Simulation summary

crystal	symmetry	system	method	lattice constant a [Å]	lattice constant b [Å]	lattice constant c [Å]	density [g/cm³]	mean distance to the nearest neighbour [Å]	shortest distance from Ag to its first shell of neighbours [Å]
Ag₃In₃SnSb	Pmm2, No. 25	ε_[010] = +1.2%, uniaxial	PBEsol	4.376	6.040	6.985	8.170	2.896	2.823